Computed values

* O-substituted AlAs (F-43m, As-site dopant fraction 6.25%, dopant concentration 1.4×10²¹ cm⁻³), periodic array of neutral dopants, at the undoped r2SCAN lattice, site symmetry 3m, no spin-orbit coupling: HSE06 on r2SCAN geometries (remark: not checked against measurements) O-projected weight of the conduction-band edge 0.6 %, energy of the minority-spin conduction band edge relative to the majority-spin edge 0.052 eV